TPSS gives Hf4ZnGaN2 (P-6m2) a calculated band gap of 0.0 eV.